DFT results

With DFT (r2SCAN), we obtain for a neutral oxygen vacancy in tetragonal palladium monoxide (No. 131) (in the palladium-rich limit, using a cell of 32 atoms) (remark: doubtful: it includes the strain energy of another functional's geometry) a formation energy of 1.55 eV.
With MACE-MPA-0 (machine-learned potential), we obtain for Mg3ZnCd2O6 (No. 6) a shear modulus (Hill average) of 33.12 GPa, a Young's modulus (Hill average) of 89.23 GPa, a highest zone-centre vibration of the computed cell of 544.7 cm⁻¹, an energy of mixing from MgZnO2 and MgCdO2 in the Pm structure of 2.607 meV/atom, a Poisson's ratio (Hill average) of 0.347 and a longitudinal speed of sound in a polycrystal of 5.526 km/s.
With DFT (r2SCAN), we obtain for Ta2NbGe6 (No. 21) (remark: doubtful: it includes the strain energy of another functional's geometry) a formation energy of -0.23 eV/atom.
Calculations on rubidium incorporated on the cesium sublattice in Cs2CuF6 (No. 225) (25% Rb-doped) with TPSS (remark: doubtful: the average over energy may be far from the value at the Fermi level itself, and can even change the other way) yield a density of states within about 0.4 eV of the Fermi level of 0.316 states/eV per atom and a spin polarisation near the Fermi level of 95.20 %.
Calculations on a free-standing 2D crystal of magnesium metatitanate with hybrid DFT (HSE06) yield a calculated band gap of 5.10 eV.
With DFT (PBE), we obtain for gallium incorporated on the zinc sublattice in CdZnSeTe (No. 160) (1 out of 7) (remark: doubtful: it includes the strain energy of another functional's geometry) a substitution energy of 0.66 eV.
Calculations on a (100)-oriented surface of Li2AgSb (No. 63) (film thickness 4.0 Å) with SCAN yield an ionization energy of 3.06 eV.
With SevenNet-l3i5 (machine-learned potential), we obtain for Lu6AlGaO12 (No. 148) a shear modulus (Hill average) of 71.99 GPa, a Young's modulus (Hill average) of 188.4 GPa, an elastic constant C11 of 282.5 GPa, an elastic constant C12 of 104.8 GPa, an elastic constant C13 of 122.1 GPa and an elastic constant C33 of 221.1 GPa.